{"formula": "fluorinated MgO(111), with 13.1 bridging F per nm²", "case": "recoil ejection of F from the surface, 0.91 nm² slab at 0 K, outermost F with 3 bonds to substrate Mg, launched at 9.176 eV along the outward normal, single run", "xc": "r2SCAN molecular dynamics", "remark": "the fragment may still share charge with the slab where its flight was stopped", "F restoring force (t = 5.68 fs) [eV/Å]": 3.11, "F restoring force (t = 11.91 fs) [eV/Å]": 3.60, "F restoring force (t = 17.83 fs) [eV/Å]": 3.05, "F restoring force (t = 26.1 fs) [eV/Å]": 2.28, "F restoring force (t = 35.95 fs) [eV/Å]": 1.57, "F restoring force (t = 45.47 fs) [eV/Å]": 0.90}
{"formula": "silicon (100) (clean p(2×2) asymmetric-dimer starting surface, HF uptake 1.7 nm⁻²)", "case": "recoil ejection of F from the surface, outermost F atom with 1 F-Si bond to the surface, 6.825 eV recoil along the outward surface normal, 1.18 nm² cell, 0 K, single trajectory", "xc": "r2SCAN molecular dynamics", "F restoring force (t = 6.76 fs) [eV/Å]": 3.88, "F restoring force (t = 14.83 fs) [eV/Å]": 2.98, "F restoring force (t = 23.83 fs) [eV/Å]": 2.18, "F restoring force (t = 35.83 fs) [eV/Å]": 1.09, "F restoring force (t = 49.33 fs) [eV/Å]": 0.55}
{"formula": "initially bare W(110), then modified (added F: 3.5 per nm²)", "case": "recoil ejection of F from the surface, kick along the outward normal to the F atom, which has 2 F-W bonds to the surface and is outermost, 0.85 nm² cell at 0 K, one trajectory after a recoil of 5.498 eV", "xc": "r2SCAN molecular dynamics", "F restoring force (t = 7.44 fs) [eV/Å]": 2.87, "F restoring force (t = 16.12 fs) [eV/Å]": 2.43, "F restoring force (t = 24.89 fs) [eV/Å]": 1.77, "F restoring force (t = 37.8 fs) [eV/Å]": 1.08, "F restoring force (t = 53.1 fs) [eV/Å]": 0.40, "F restoring force (t = 67.26 fs) [eV/Å]": 0.19}
{"formula": "initially adsorbate-free TiN(100) slab with F added at an areal density of 16.8 nm⁻²", "case": "recoil ejection of F from the surface, outermost F atom with 1 F-Ti bond to the surface, 6.123 eV recoil along the outward surface normal, 0.71 nm² cell, 0 K, single trajectory", "xc": "r2SCAN molecular dynamics", "remark": "the fragment may still share charge with the slab where its flight was stopped", "F restoring force (t = 7.14 fs) [eV/Å]": 3.56, "F restoring force (t = 15.72 fs) [eV/Å]": 2.55, "F restoring force (t = 24.42 fs) [eV/Å]": 1.60, "F restoring force (t = 36.8 fs) [eV/Å]": 0.59, "F restoring force (t = 50.74 fs) [eV/Å]": 0.21}